{"formula": "low-cristobalite SiO2(101) (single-silanol coverage: 4.9 nm⁻²)", "case": "band of the bend of OH bonded to Si (mixed with the Si-O stretch of O bonded to Mo and Si; 2 modes per cell) at the reacting site before the step O-Mo(NMe2)3* → O-MoH(NMe2)2* + MeN=CH2 (earlier: Mo(NMe2)4 binds at O-H and loses NMe2 as HNMe2), in-plane cell area of 1.6 nm²", "xc": "r2SCAN+rVV10", "assigned motion's contribution to the vibrational band [%]": 42}
{"formula": "Ru(0001) + 1/4 ML O (hcp hollows, 2×2)", "case": "band of the umbrella of CH3 bonded to C (mixed with the scissor of CH2 bonded to C and two Ru; 2 modes per cell) at the reacting site after the step ZnEt2 → ZnEt* + Et*, in-plane cell area of 1.0 nm²", "xc": "r2SCAN+rVV10", "remark": "the product may have lower forms", "assigned motion's contribution to the vibrational band [%]": 67}
{"formula": "β-Si3N4(0001) surface terminated with 6.0 NH2 and 6.0 NH per nm²", "case": "band of the scissor of NH2 bonded to Si (mixed with the scissor of NH2 bonded to Hf; the lower in wavenumber of 2 such; one mode per cell) at the reacting site before the step N-HfCl(NH2)2* + NH3 → N-Hf(NH2)3* + HCl (earlier: HfCl4 binds at N-H and loses Cl as HCl, then NH3 replaces the grafted group's Cl with NH2, releasing HCl (twice)), in-plane cell area of 1.5 nm²", "xc": "r2SCAN+rVV10", "assigned motion's contribution to the vibrational band [%]": 57}
{"formula": "hydroxylated α-Al2O3(0001) with terminal and bridging OH densities of 5.1 and 5.1 nm⁻²", "case": "band of the bend of OH bonded to three Al (mixed with the antisymmetric Al-O stretch of OH bonded to three Al; the lower in wavenumber of 2 such; 7 modes per cell), in-plane cell area of 1.4 nm²", "xc": "r2SCAN+rVV10", "assigned motion's contribution to the vibrational band [%]": 76}
{"formula": "clean Mo(110)", "case": "band of the twist of CH2 bonded to C and two Mo (mixed with the twist of CH2 bonded to C and three Mo; rock of CH2 bonded to C and two Mo; one mode per cell) at the reacting site after the step Et* → CH2=CH2* + H* (earlier: Et is adsorbed alone), in-plane cell area of 1.1 nm²", "xc": "r2SCAN+rVV10", "remark": "the product may have lower forms", "assigned motion's contribution to the vibrational band [%]": 33}